Simulation summary

[PBEsol ΔSCF on r2SCAN geometries] monoclinic HfO2, carbon–lithium complex (C_O–Li_i), charge -1, on the O site with 4 Hf at 2.14 to 2.25 Å, atom: Hf with 6 O at 2.11 to 2.31 Å, 1 C at 2.13 Å and 1 Li at 2.40 Å, 2.1 Å from the defect (remark: such values missed their lab check, which had only other elements; the frozen core may make Hf's shifts 10 to 20% too large): EB(Hf 4f) − EB(Hf 4f, perfect crystal) = -1.15 eV
[PBEsol ΔSCF on HSE06+D3(BJ) geometries] amorphous HfO2 on monolayer WSe2, Hf atom (bonded to 4 O at 1.94 to 2.16 Å, 1 H at 2.17 Å and 1 Se at 3.26 Å; bonded to the added H; 1.5 Å into the amorphous HfO2 from the interface) at an O vacancy with added H (charge +1; 1.9 Å into the amorphous HfO2 from the interface) in a stack (remark: atoms' shifts narrowly missed their lab check; one small model of the interface; the frozen core made Hf's shifts 21% too large in test molecules): Hf 4f XPS peak shift toward higher binding energy from the average position inside the amorphous HfO2 before the defect is introduced = 0.34 eV, initial-state contribution to the Hf 4f core-level shift relative to the mean line position inside defect-free amorphous HfO2 = 0.64 eV, core-hole relaxation contribution to the Hf 4f chemical shift vs. the defect-free a-HfO2 interior average = -0.30 eV
[r2SCAN ΔSCF] wurtzite AlN [P63mc], Hf on Al's site next to Zn on Al's site, charge 0, atom: Hf with 4 N at 2.00 to 2.04 Å, part of the defect (remark: such values missed their lab check, which had only other elements; the frozen core may make Hf's shifts 10 to 20% too large): Hf 4f BE shift referenced to the hafnium-on-aluminum defect with charge +1 = -0.68 eV, initial-state Hf 4f binding-energy shift with respect to the Hf_Al defect with charge +1 = -0.67 eV, Hf 4f XPS shift due to final-state effects (referenced to hafnium substituting for aluminum in the +1 charge state) = -0.01 eV
[HSE06 ΔSCF] a-HfO2/a-In3GaZn2O8 stack, Hf atom (bonded to 6 O at 1.98 to 2.30 Å; 3.4 Å from the defect's centre; at the interface) at an O vacancy with added 2 H (charge +4; 0.7 Å into the amorphous HfO2 from the interface) in a stack (remark: atoms' shifts narrowly missed their lab check; one small model of the interface; includes a wider rearrangement of the stack; the passivant doesn't stay bonded at the defect; the frozen core made Hf's shifts 21% too large in test molecules): defect-induced shift in the Hf 4f binding energy of the same atom = 0.69 eV